Calculated properties

optB88-vdW predicts that tetragonal HfScIr₂ (space group P4₂/mmc) (remark: doubtful: the cells may differ in a second way, such as a distortion that only some of them made, so their differences needn't come from the stated change) has a near-Fermi-level density of states (DOS, window half-width ≈ 0.4 eV) of 0.698 states/eV per atom.
mBJ gives monoclinic Rb₂YBiS₄ (space group P2/m) a calculated E_gap of 2.71 eV.
EAM (force field) gives tetragonal Cu₅PtNi₂ (space group I4/mmm) a lowest optical phonon frequency at Γ (imaginary shown as negative) of 105.8 cm⁻¹.
MACE-MPA-0 (machine-learned potential) gives Sc2ZnCoGa4 (space group Amm2) a ΔHf of -0.51 eV atom⁻¹.
rev-vdW-DF2 predicts that monoclinic InZnI₃ (space group C2/m) has a calculated E_gap of 2.39 eV.
LDA (VWN) predicts that CdSnBi2 (space group Fm-3m) (at 6 GPa) has a calculated E_gap of 0.00 eV.
r2SCAN meta-GGA gives orthorhombic Y₄RhTe₃ (space group Cmmm) a near-Fermi-level density of states (DOS, window half-width ≈ 0.2 eV) of 0.669 states/eV per atom.
HISS gives trigonal CoPdAu₂In (space group P3m1) a volume per atom of 18.4 Å3/atom.